Simulation summary

According to GGA-PBEsol, the (1 1 0) face of Hf5Zn (P4/mmm, No. 123) (4.4 Å thick) has a γ_surf of 1.72 J/m2.
According to r²SCAN, a Si-on-Ge substitution (Si_Ge) (next to 3 Ge, 2 Ni, 2 Pd and 2 Zr) in Zr2PdNiGe4 (Pm, No. 6) (1 of 16 replaced) has a D(E) averaged from about 0.4 eV below to about 0.4 eV above E_F of 0.365 states/eV per atom.
According to r²SCAN, a Cd-on-Zn substitution (Cd_Zn) (next to 6 Cu and 6 Zn) in Cu4Zn5 (I4/mmm, No. 139) (1 of 15 replaced) has an a-axis length of 8.002 Å, a lattice constant c of 3.639 Å, a ⟨d_NN⟩ (dopant site, 12-fold coordination) of 2.696 Å and a per-atom volume change ΔV/V_0 of 2.142 %.
At the HSE level, a neutral O vacancy (V_O) (next to 3 Sc and 1 Zn) in Sc4CdZnO8 (F-43m, No. 216) (cell size N_atoms = 28) shows a computed largest energy gap near the Fermi level of 2.907 eV and a computed highest occupied to lowest unoccupied eigenvalue gap of 2.907 eV.
At the DFT-LDA level, a P-on-S substitution (P_S) (next to 3 W) in W3VS6Se2 (Imm2, No. 44) (1 of 12 replaced) (remark: doubtful: it includes the strain energy of another functional's geometry) shows a substitution energy E_sub of 2.13 eV.
At the r²SCAN level, titanium monosulfide (TiS) (I41md, No. 109) shows an a-axis length of 3.231 Å and a lattice constant c of 11.34 Å.
At the HSE level, the (0 0 1) face of selenium (Se) (Cmcm, No. 63) (11.3 Å thick) shows a computed VBM–CBM gap of 0.00 eV. When bulk Se (hexagonal tellurium structure) is measured, the band gap is 1.8 eV (298 K).
At the GGA-PBEsol level, a Bi-on-Pb substitution (Bi_Pb) in La5Pb3S (P63/mcm, No. 193) (1 of 12 replaced) shows a D(E) averaged from about 0.4 eV below to about 0.4 eV above E_F of 0.775 states/eV per atom.
According to optPBE-vdW, CoAuSn6 (R-3, No. 148) has a D(E) averaged from about 0.2 eV below to about 0.2 eV above E_F of 0.537 states/eV per atom.
According to r2SCAN+rVV10, a Pb-on-Sc substitution (Pb_Sc) in wolframite-type scandium tantalate (P2/c, No. 13) (1 of 4 replaced) has a substitution energy E_sub of 8.16 eV.
At the rev-vdW-DF2 level, Ti3V2C5 (C2/m) shows a D(E) averaged from about 0.4 eV below to about 0.4 eV above E_F of 0.356 states/eV per atom.
According to DFT-LDA, Mg5In (Amm2, No. 38) has a D(E) averaged from about 0.2 eV below to about 0.2 eV above E_F of 0.397 states/eV per atom.